Computed values

* SrPdO3 (Pnma): DFT (r2SCAN) density 6.50 g/cm3, cohesive energy 4.47 eV/atom
* YFeO3 (R3c): DFT (r2SCAN) density 5.51 g/cm3, cohesive energy 6.23 eV/atom; vs observed: YFeO3 (perovskite, Pnma): density 5.667 g/cm³ (from unit-cell volume)